DFT results

## bare Mo(110), surface Mo atom (bonded to 10 Mo, and to 2 O and C of the adsorbate; 0.2 Å above the adsorbate-free surface's top heavy atom) beside the adsorbed product of the step CCTBA → CO* + C11H10Co2O5* (CCTBA dissociates at its Co-C bond), coverage 0.89 per nm²
PBEsol ΔSCF on r²SCAN+rVV10 geometries results
remark: its lab check passed, but had no case like this; the product may have lower forms
Mo 3d5/2 core-level binding energy (CLBE, Fermi-level reference, aligned to one measured peak): 228.04 eV
Mo 3d5/2 relative binding energy (substrate line set to zero): 0.14 eV